Relaxed structures from a DFT study of As on N's site at the threading edge (a-type) dislocation in GaN (P63mc)

They can include metastable forms and reference structures, such as a clean host or a free molecule. Learned potentials proposed many of the starting structures, and made any amorphous part.

The defect in the dipole's cell (AsGa340N339, charge -1, net moment 1 μB), relaxed in r2SCAN:
680
Lattice="27.1075 0 -0.0001 1.6682 27.6389 -0.0003 0 0 10.3674" pbc="T T T"
Ga 19.455 0.182 0
Ga 16.06 0.332 0.003
Ga 26.225 0.365 -0.001
Ga 12.667 0.524 0.001
Ga 2.526 0.55 0
Ga 5.921 0.702 0.001
Ga 9.28 0.694 0.001
Ga 7.608 3.466 0
Ga 10.715 17.369 0
Ga 21.25 19.163 0.05
Ga 15.404 19.962 0.001
Ga 12.321 20.102 0.001
Ga 6.062 20.153 -0.001
Ga 9.198 20.168 0
Ga 7.616 22.91 -0.001
Ga 10.85 22.891 -0.001
Ga 22.815 25.051 0.002
Ga 19.319 25.208 0.003
Ga 26.29 25.263 0
Ga 15.921 25.397 0.002
Ga 5.941 25.593 -0.001
Ga 9.256 25.635 0
Ga 12.569 25.565 0
N 21.22 19.333 1.833
N 18.032 8.436 1.946
N 21.16 8.38 1.945
N 24.296 8.413 1.945
N 27.409 8.538 1.944
N 14.94 8.576 1.945
N 3.333 8.758 1.936
N 11.925 8.793 1.936
N 6.155 9.162 1.889
N 9.111 9.185 1.887
N 19.64 11.186 1.935
N 22.704 11.165 1.934
N 16.603 11.32 1.938
N 25.757 11.265 1.935
N 1.65 11.481 1.935
N 13.613 11.535 1.937
N 4.582 11.79 1.922
N 10.683 11.82 1.922
N 7.63 11.926 1.917
N 21.178 13.929 1.919
N 24.21 13.98 1.923
N 18.161 14.05 1.928
N 27.192 14.209 1.93
N 15.187 14.286 1.935
N 3.052 14.477 1.931
N 12.216 14.52 1.934
N 6.093 14.633 1.931
N 9.173 14.646 1.932
N 19.685 16.736 1.909
N 22.699 16.662 1.901
N 25.645 16.922 1.919
N 16.744 17.025 1.929
N 1.51 17.192 1.933
N 13.76 17.251 1.939
N 4.551 17.355 1.937
N 7.634 17.417 1.939
N 10.717 17.382 1.94
N 24.045 19.61 1.892
N 18.36 19.729 1.913
N 26.993 19.9 1.927
N 15.379 19.976 1.94
N 2.949 20.064 1.939
N 12.31 20.111 1.944
N 6.064 20.156 1.944
N 9.195 20.172 1.945
N 24.964 22.502 1.936
N 17.348 22.591 1.95
N 28.237 22.698 1.946
N 19.457 0.16 1.969
N 22.833 0.195 1.965
N 16.06 0.303 1.966
N 26.231 0.338 1.962
N 2.528 0.519 1.963
N 12.667 0.494 1.966
N 5.921 0.682 1.969
N 9.279 0.676 1.97
N 17.822 2.923 1.962
N 21.138 2.879 1.961
N 24.468 2.934 1.96
N 0.734 3.072 1.961
N 14.464 3.066 1.964
N 4.149 3.264 1.967
N 11.062 3.267 1.968
N 7.608 3.458 1.981
N 19.521 5.625 1.956
N 22.775 5.621 1.955
N 16.257 5.709 1.958
N 26.054 5.697 1.957
N 2.273 5.852 1.961
N 12.945 5.873 1.962
N 5.69 6.124 1.973
N 9.535 6.148 1.973
As 21.173 22.015 2.032
N 4.379 22.836 1.95
N 14.078 22.784 1.952
N 7.616 22.902 1.953
N 10.845 22.884 1.954
N 22.865 25.089 1.975
N 19.331 25.173 1.972
N 26.31 25.243 1.962
N 2.595 25.43 1.958
N 15.922 25.367 1.964
N 12.567 25.547 1.962
N 5.943 25.574 1.96
N 9.255 25.619 1.962
Ga 19.472 2.012 2.592
Ga 22.813 2.035 2.592
Ga 16.113 2.142 2.593
Ga 26.182 2.17 2.592
Ga 12.725 2.334 2.595
Ga 2.478 2.353 2.595
Ga 5.906 2.536 2.598
Ga 9.306 2.533 2.598
Ga 21.145 4.721 2.59
Ga 17.87 4.765 2.59
Ga 24.43 4.772 2.59
Ga 0.644 4.903 2.591
Ga 14.562 4.902 2.591
Ga 4.036 5.096 2.597
Ga 11.181 5.104 2.596
Ga 7.604 5.32 2.634
Ga 16.438 7.548 2.592
Ga 19.579 7.466 2.591
Ga 22.738 7.461 2.59
Ga 25.894 7.533 2.591
Ga 1.905 7.673 2.593
Ga 13.341 7.695 2.593
Ga 4.928 7.883 2.594
Ga 10.336 7.905 2.593
Ga 21.167 10.216 2.588
Ga 24.258 10.249 2.589
Ga 18.084 10.274 2.59
Ga 15.041 10.418 2.591
Ga 27.322 10.376 2.59
Ga 3.22 10.595 2.587
Ga 12.049 10.632 2.588
Ga 6.137 10.953 2.588
Ga 9.134 10.971 2.587
Ga 19.642 13.015 2.583
Ga 22.706 12.992 2.582
Ga 25.758 13.095 2.585
Ga 16.614 13.156 2.587
Ga 1.645 13.322 2.585
Ga 13.632 13.378 2.587
Ga 4.61 13.602 2.589
Ga 10.665 13.63 2.59
Ga 7.636 13.723 2.59
Ga 21.175 15.746 2.568
Ga 24.23 15.798 2.579
Ga 18.15 15.875 2.585
Ga 27.202 16.047 2.58
Ga 15.191 16.127 2.586
Ga 3.07 16.305 2.587
Ga 12.206 16.347 2.591
Ga 6.105 16.45 2.59
Ga 9.168 16.463 2.591
Ga 22.668 18.474 2.568
Ga 19.733 18.561 2.576
Ga 25.595 18.753 2.57
Ga 16.806 18.86 2.583
Ga 1.459 19.027 2.585
Ga 13.809 19.086 2.591
Ga 4.526 19.183 2.588
Ga 7.632 19.244 2.59
Ga 10.738 19.211 2.591
Ga 23.559 21.331 2.639
Ga 18.812 21.467 2.637
Ga 26.671 21.712 2.577
Ga 15.645 21.796 2.582
Ga 2.79 21.889 2.582
Ga 12.433 21.94 2.587
Ga 6.012 21.986 2.587
Ga 9.225 22.003 2.588
Ga 21.078 24.303 2.634
Ga 24.643 24.307 2.589
Ga 17.572 24.418 2.592
Ga 28.055 24.516 2.586
Ga 14.201 24.614 2.589
Ga 4.3 24.665 2.587
Ga 7.607 24.736 2.589
Ga 10.894 24.719 2.589
Ga 22.829 26.934 2.593
Ga 19.391 27.017 2.592
Ga 26.232 27.073 2.59
Ga 15.992 27.204 2.592
Ga 2.532 27.257 2.591
Ga 5.921 27.413 2.591
Ga 12.607 27.389 2.592
Ga 9.266 27.463 2.592
Ga 7.639 8.442 2.717
N 21.146 4.734 4.548
N 17.873 4.78 4.549
N 24.427 4.786 4.548
N 0.639 4.926 4.549
N 16.447 7.543 4.537
N 19.582 7.466 4.538
N 22.737 7.461 4.537
N 25.887 7.531 4.536
N 1.888 7.665 4.531
N 13.362 7.683 4.532
N 4.896 7.858 4.522
N 10.374 7.877 4.521
N 7.643 8.149 4.51
N 21.166 10.206 4.53
N 24.262 10.238 4.53
N 18.08 10.262 4.531
N 15.037 10.401 4.532
N 27.329 10.36 4.53
N 3.232 10.574 4.526
N 12.042 10.612 4.527
N 6.154 10.909 4.505
N 9.122 10.929 4.503
N 19.634 13.001 4.521
N 22.709 12.979 4.519
N 16.605 13.143 4.527
N 25.77 13.08 4.522
N 1.667 13.294 4.525
N 13.618 13.355 4.529
N 4.63 13.575 4.52
N 10.651 13.605 4.521
N 7.639 13.701 4.517
N 21.171 15.73 4.497
N 24.232 15.79 4.508
N 18.153 15.877 4.519
N 27.227 16.014 4.519
N 15.182 16.107 4.529
N 3.09 16.281 4.526
N 12.195 16.326 4.53
N 6.114 16.434 4.527
N 9.165 16.447 4.528
N 22.662 18.477 4.478
N 19.746 18.59 4.495
N 25.63 18.707 4.498
N 16.811 18.854 4.523
N 1.476 19.006 4.528
N 13.806 19.069 4.536
N 4.535 19.171 4.533
N 7.635 19.235 4.535
N 10.736 19.199 4.536
N 23.615 21.328 4.524
N 26.703 21.714 4.537
N 15.624 21.801 4.542
N 2.802 21.894 4.541
N 12.425 21.942 4.545
N 6.016 21.991 4.543
N 9.224 22.006 4.544
N 19.471 2.031 4.557
N 22.808 2.048 4.556
N 16.113 2.169 4.555
N 26.183 2.202 4.553
N 2.479 2.388 4.557
N 12.722 2.368 4.559
N 5.908 2.56 4.567
N 9.303 2.556 4.568
N 14.569 4.922 4.551
N 4.033 5.123 4.559
N 11.185 5.129 4.56
N 7.606 5.33 4.593
N 18.787 21.566 4.573
N 21.01 24.225 4.616
N 24.635 24.337 4.56
N 17.549 24.46 4.555
N 28.055 24.546 4.551
N 14.193 24.636 4.554
N 4.302 24.688 4.55
N 10.891 24.736 4.552
N 7.608 24.753 4.551
N 22.805 26.923 4.568
N 19.39 27.04 4.556
N 26.231 27.108 4.556
N 15.984 27.244 4.556
N 2.534 27.294 4.554
N 5.924 27.441 4.557
N 12.603 27.416 4.558
N 9.265 27.486 4.558
Ga 24.051 19.602 5.131
Ga 19.452 0.172 5.182
Ga 22.815 0.193 5.184
Ga 16.064 0.325 5.185
Ga 26.225 0.366 5.184
Ga 12.666 0.526 5.184
Ga 2.527 0.551 5.184
Ga 5.921 0.702 5.184
Ga 9.28 0.696 5.184
Ga 17.823 2.94 5.182
Ga 21.137 2.893 5.181
Ga 24.462 2.95 5.181
Ga 0.73 3.101 5.182
Ga 14.467 3.091 5.182
Ga 4.148 3.297 5.182
Ga 11.063 3.299 5.182
Ga 7.608 3.467 5.184
Ga 19.524 5.634 5.179
Ga 22.773 5.63 5.179
Ga 16.264 5.718 5.177
Ga 26.046 5.708 5.177
Ga 2.264 5.866 5.174
Ga 12.955 5.883 5.173
Ga 5.692 6.149 5.17
Ga 9.533 6.177 5.17
Ga 18.036 8.432 5.18
Ga 21.161 8.379 5.179
Ga 24.294 8.411 5.179
Ga 27.402 8.529 5.181
Ga 14.948 8.565 5.181
Ga 3.326 8.738 5.181
Ga 11.937 8.773 5.18
Ga 6.189 9.106 5.161
Ga 9.084 9.13 5.159
Ga 19.638 11.183 5.178
Ga 22.705 11.163 5.177
Ga 16.6 11.312 5.18
Ga 25.761 11.258 5.179
Ga 1.66 11.462 5.178
Ga 13.608 11.515 5.179
Ga 4.603 11.762 5.175
Ga 10.667 11.793 5.176
Ga 7.633 11.902 5.174
Ga 21.177 13.935 5.171
Ga 24.211 13.985 5.173
Ga 18.163 14.058 5.176
Ga 27.207 14.189 5.175
Ga 15.179 14.27 5.178
Ga 3.069 14.456 5.177
Ga 12.204 14.499 5.18
Ga 6.101 14.618 5.179
Ga 9.169 14.631 5.18
Ga 22.678 16.701 5.157
Ga 19.717 16.787 5.165
Ga 25.654 16.903 5.166
Ga 16.75 17.021 5.178
Ga 1.518 17.171 5.175
Ga 13.758 17.232 5.182
Ga 4.557 17.342 5.181
Ga 7.635 17.407 5.182
Ga 10.715 17.369 5.184
Ga 21.261 19.552 5.226
Ga 18.398 19.746 5.182
Ga 26.982 19.883 5.169
Ga 15.395 19.964 5.183
Ga 2.945 20.057 5.18
Ga 12.316 20.103 5.185
Ga 6.063 20.153 5.183
Ga 9.197 20.168 5.184
Ga 24.945 22.484 5.154
Ga 17.302 22.626 5.197
Ga 28.235 22.707 5.171
Ga 4.378 22.847 5.18
Ga 14.073 22.792 5.183
Ga 7.616 22.911 5.182
Ga 10.845 22.892 5.183
Ga 22.811 25.027 5.195
Ga 19.321 25.183 5.196
Ga 26.291 25.265 5.183
Ga 15.917 25.402 5.184
Ga 2.588 25.457 5.182
Ga 5.941 25.595 5.182
Ga 9.255 25.636 5.183
Ga 12.566 25.567 5.183
Ga 20.612 22.296 5.264
N 16.05 0.318 7.149
N 26.226 0.332 7.147
N 2.527 0.519 7.147
N 12.661 0.502 7.149
N 17.823 2.923 7.147
N 21.137 2.876 7.144
N 24.461 2.925 7.145
N 0.731 3.07 7.145
N 14.461 3.072 7.147
N 19.522 5.626 7.139
N 22.774 5.619 7.139
N 16.257 5.71 7.142
N 26.051 5.693 7.141
N 2.272 5.851 7.145
N 12.944 5.876 7.146
N 18.033 8.438 7.129
N 21.161 8.381 7.128
N 24.296 8.413 7.128
N 27.407 8.537 7.127
N 14.941 8.579 7.129
N 3.333 8.756 7.12
N 11.925 8.796 7.12
N 6.155 9.162 7.073
N 9.111 9.186 7.071
N 19.64 11.19 7.119
N 22.704 11.167 7.117
N 16.606 11.327 7.122
N 25.757 11.265 7.118
N 1.651 11.479 7.119
N 13.615 11.538 7.121
N 4.582 11.789 7.106
N 10.684 11.821 7.106
N 7.631 11.926 7.101
N 21.178 13.937 7.104
N 24.209 13.983 7.105
N 18.168 14.068 7.112
N 27.195 14.203 7.114
N 15.191 14.294 7.12
N 3.053 14.476 7.115
N 12.218 14.521 7.118
N 6.094 14.633 7.115
N 9.174 14.646 7.116
N 22.694 16.668 7.074
N 19.707 16.779 7.089
N 25.655 16.907 7.102
N 16.754 17.049 7.118
N 1.513 17.189 7.116
N 13.763 17.252 7.122
N 4.552 17.354 7.12
N 7.635 17.417 7.123
N 10.719 17.382 7.124
N 21.268 19.525 7.093
N 24.09 19.558 7.054
N 18.381 19.79 7.106
N 27.003 19.895 7.112
N 15.383 19.981 7.124
N 2.954 20.065 7.122
N 12.312 20.111 7.129
N 6.066 20.156 7.127
N 9.196 20.172 7.129
N 24.985 22.498 7.117
N 17.29 22.622 7.144
N 28.248 22.701 7.128
N 4.382 22.837 7.134
N 14.065 22.786 7.139
N 7.616 22.902 7.137
N 10.841 22.885 7.138
N 19.273 25.219 7.15
N 26.297 25.233 7.148
N 2.593 25.429 7.142
N 15.903 25.384 7.147
N 5.942 25.574 7.144
N 9.253 25.619 7.145
N 12.561 25.55 7.146
N 19.451 0.156 7.152
N 22.812 0.166 7.152
N 5.92 0.682 7.153
N 9.277 0.678 7.154
N 4.148 3.264 7.151
N 11.06 3.271 7.152
N 7.607 3.459 7.165
N 5.69 6.123 7.157
N 9.534 6.15 7.157
N 20.512 22.468 7.151
N 22.807 25.005 7.163
Ga 21.176 15.755 7.749
Ga 22.656 18.48 7.698
Ga 19.778 18.626 7.702
Ga 18.894 21.591 7.699
Ga 20.955 24.218 7.706
Ga 19.473 2.008 7.774
Ga 22.803 2.018 7.773
Ga 16.109 2.15 7.776
Ga 26.179 2.166 7.776
Ga 12.722 2.339 7.779
Ga 2.476 2.352 7.779
Ga 5.906 2.536 7.782
Ga 9.305 2.534 7.782
Ga 21.146 4.718 7.774
Ga 17.871 4.765 7.774
Ga 24.427 4.766 7.773
Ga 0.643 4.901 7.775
Ga 14.561 4.906 7.775
Ga 4.036 5.095 7.781
Ga 11.18 5.106 7.78
Ga 7.603 5.32 7.818
Ga 16.439 7.549 7.775
Ga 19.579 7.467 7.774
Ga 22.738 7.46 7.774
Ga 25.893 7.531 7.774
Ga 1.905 7.672 7.777
Ga 13.341 7.697 7.777
Ga 4.928 7.882 7.778
Ga 10.336 7.907 7.777
Ga 21.166 10.217 7.771
Ga 24.257 10.249 7.772
Ga 18.085 10.277 7.773
Ga 15.043 10.422 7.774
Ga 27.322 10.375 7.773
Ga 3.221 10.594 7.772
Ga 12.051 10.635 7.771
Ga 6.138 10.953 7.771
Ga 9.135 10.972 7.771
Ga 19.642 13.02 7.765
Ga 22.705 12.995 7.763
Ga 25.757 13.095 7.767
Ga 16.62 13.166 7.769
Ga 1.647 13.318 7.769
Ga 13.636 13.382 7.771
Ga 4.611 13.601 7.772
Ga 10.666 13.631 7.774
Ga 7.637 13.723 7.773
Ga 24.225 15.801 7.753
Ga 18.168 15.903 7.755
Ga 27.21 16.037 7.765
Ga 15.202 16.139 7.769
Ga 3.073 16.303 7.771
Ga 12.21 16.348 7.774
Ga 6.107 16.45 7.774
Ga 9.17 16.463 7.775
Ga 25.627 18.722 7.765
Ga 16.836 18.895 7.768
Ga 1.471 19.024 7.768
Ga 13.816 19.088 7.773
Ga 4.53 19.182 7.772
Ga 7.634 19.244 7.774
Ga 10.741 19.21 7.774
Ga 23.75 21.23 7.835
Ga 26.709 21.707 7.765
Ga 15.64 21.803 7.768
Ga 2.798 21.889 7.768
Ga 12.429 21.941 7.771
Ga 6.014 21.986 7.771
Ga 9.224 22.003 7.772
Ga 24.624 24.293 7.776
Ga 17.548 24.437 7.766
Ga 28.052 24.517 7.77
Ga 14.195 24.617 7.771
Ga 4.299 24.666 7.771
Ga 7.606 24.737 7.773
Ga 10.891 24.72 7.773
Ga 22.796 26.887 7.77
Ga 19.377 27.033 7.775
Ga 26.224 27.064 7.774
Ga 15.985 27.215 7.775
Ga 2.53 27.257 7.775
Ga 5.92 27.413 7.775
Ga 12.605 27.392 7.776
Ga 9.265 27.464 7.776
Ga 7.64 8.442 7.901
N 22.726 18.404 9.616
N 19.698 18.532 9.63
N 19.472 2.036 9.739
N 22.808 2.05 9.737
N 16.111 2.173 9.74
N 26.182 2.201 9.736
N 2.479 2.387 9.741
N 12.722 2.367 9.743
N 21.147 4.735 9.732
N 17.873 4.781 9.733
N 24.427 4.786 9.731
N 0.639 4.926 9.733
N 14.568 4.922 9.734
N 4.033 5.123 9.743
N 11.185 5.129 9.744
N 16.446 7.543 9.72
N 19.581 7.465 9.721
N 22.737 7.461 9.721
N 25.888 7.53 9.719
N 1.889 7.663 9.715
N 13.361 7.683 9.716
N 4.897 7.858 9.706
N 10.373 7.877 9.705
N 7.643 8.149 9.694
N 21.166 10.204 9.713
N 24.263 10.236 9.713
N 18.078 10.26 9.714
N 15.035 10.399 9.715
N 27.332 10.357 9.713
N 3.233 10.574 9.71
N 12.042 10.612 9.711
N 6.155 10.909 9.689
N 9.122 10.929 9.687
N 19.632 12.995 9.703
N 22.711 12.973 9.701
N 16.598 13.136 9.708
N 25.778 13.071 9.704
N 1.668 13.296 9.71
N 13.617 13.356 9.713
N 4.63 13.575 9.704
N 10.651 13.606 9.705
N 7.639 13.701 9.701
N 21.172 15.719 9.684
N 24.254 15.766 9.685
N 18.134 15.857 9.691
N 27.227 16.018 9.704
N 15.183 16.112 9.711
N 3.09 16.282 9.709
N 12.196 16.327 9.713
N 6.114 16.434 9.711
N 9.165 16.448 9.712
N 25.612 18.721 9.696
N 16.83 18.869 9.71
N 1.471 19.008 9.711
N 13.813 19.071 9.719
N 4.533 19.172 9.717
N 7.635 19.236 9.719
N 10.739 19.2 9.72
N 23.539 21.332 9.67
N 18.889 21.574 9.681
N 26.675 21.715 9.723
N 15.657 21.8 9.735
N 2.793 21.894 9.726
N 12.437 21.942 9.73
N 6.014 21.991 9.727
N 9.226 22.006 9.729
N 20.998 24.278 9.687
N 24.622 24.335 9.742
N 17.56 24.458 9.744
N 28.05 24.543 9.734
N 14.199 24.634 9.737
N 4.3 24.687 9.734
N 10.893 24.735 9.736
N 7.608 24.753 9.735
N 22.802 26.929 9.743
N 19.388 27.056 9.747
N 26.229 27.105 9.738
N 15.986 27.241 9.742
N 2.533 27.292 9.737
N 5.924 27.44 9.74
N 12.604 27.415 9.742
N 9.266 27.485 9.742
N 5.908 2.56 9.751
N 9.304 2.555 9.752
N 7.606 5.329 9.777
Ga 20.606 22.439 10.141
Ga 6.189 9.107 10.344
Ga 9.084 9.13 10.342
Ga 24.019 19.607 10.342
Ga 22.817 0.199 10.364
Ga 17.823 2.942 10.365
Ga 21.138 2.895 10.365
Ga 24.463 2.951 10.364
Ga 0.73 3.1 10.365
Ga 14.466 3.093 10.366
Ga 4.148 3.297 10.366
Ga 11.063 3.299 10.366
Ga 19.524 5.634 10.362
Ga 22.774 5.63 10.362
Ga 16.263 5.718 10.361
Ga 26.047 5.707 10.361
Ga 2.265 5.865 10.357
Ga 12.954 5.883 10.357
Ga 5.692 6.149 10.354
Ga 9.533 6.176 10.353
Ga 18.035 8.431 10.364
Ga 21.161 8.378 10.363
Ga 24.295 8.409 10.363
Ga 27.404 8.528 10.364
Ga 14.947 8.564 10.365
Ga 3.326 8.738 10.364
Ga 11.936 8.773 10.364
Ga 19.636 11.178 10.362
Ga 22.706 11.158 10.361
Ga 16.597 11.308 10.363
Ga 25.765 11.252 10.363
Ga 1.661 11.462 10.362
Ga 13.607 11.516 10.362
Ga 4.603 11.763 10.359
Ga 10.667 11.793 10.359
Ga 7.633 11.902 10.357
Ga 21.176 13.92 10.355
Ga 18.155 14.042 10.359
Ga 24.22 13.967 10.359
Ga 27.208 14.19 10.359
Ga 15.179 14.271 10.36
Ga 3.07 14.456 10.361
Ga 12.203 14.499 10.364
Ga 6.101 14.618 10.363
Ga 9.169 14.631 10.364
Ga 22.707 16.639 10.352
Ga 19.687 16.729 10.352
Ga 25.654 16.906 10.354
Ga 16.75 17.025 10.356
Ga 1.519 17.173 10.36
Ga 13.758 17.233 10.366
Ga 4.557 17.342 10.365
Ga 7.635 17.408 10.366
Ga 18.429 19.757 10.351
Ga 26.977 19.884 10.358
Ga 2.942 20.057 10.365
Ga 24.904 22.483 10.351
Ga 17.352 22.614 10.356
Ga 28.22 22.706 10.361
Ga 4.373 22.846 10.364
Ga 14.089 22.79 10.365
Ga 2.586 25.455 10.366
